Computed values

Formula & Case & Method & Remark & Result \\
\hline
the reaction NH3* → NH2* + H* on Si-terminated TaSi2(10-12) precovered with 7.9 N per nm² & 1.53 nm² cell & r²SCAN+rVV10//rev-vdW-DF2 & the same calculation in rev-vdW-DF2 missed its lab check on clean surfaces' barriers; the surface itself rearranges; the barrier may be too high, as the path starts above the reactants' lowest state; the layer rearranges into a higher form than its reference, and a lower one may exist; the search may have missed a lower arrangement of the layer; may include a further rebuilding of the surface & activation energy (Ea) relative to the adsorbed reactant state 1.41 eV; reverse reaction barrier with respect to separately adsorbed products 2.57 eV \\
reaction C₂H₅* → CH₃* + CH₂* on Al/Cu-terminated θ-CuAl₂(101) & - & rev-vdW-DF2 & this method missed its lab check & activation energy (Ea) relative to the adsorbed reactant state 1.98 eV \\
reaction Rh(C2H4)2(Cp)* → Rh(cyclo[CCHCHCHCH])(C2H4)2* + H* on Rh(211) precovered with 7.9 O per nm² & 1.78 nm² cell & r²SCAN+rVV10//rev-vdW-DF2 & the same calculation in rev-vdW-DF2 missed its lab check on clean surfaces' barriers; the layer rearranges into a higher form than its reference, and a lower one may exist; an adsorbate's ring lies on the surface, and has nearly left its metal; an adsorbed state may be short-lived; the barrier may be too high, as the path starts above the reactants' lowest state; the slab's lower magnetic state isn't used & activation energy (Ea) relative to the adsorbed reactant state 0.83 eV \\
reaction Al(N(CH3)2)(dmap)* → Al(dmap)* + N(CH3)2* on Al-terminated NiAl(100) & dmap: 1-dimethylamino-2-propoxide & optB88-vdW//rev-vdW-DF2 & the same calculation in rev-vdW-DF2 missed its lab check & activation energy (Ea) relative to the adsorbed reactant state 0.72 eV \\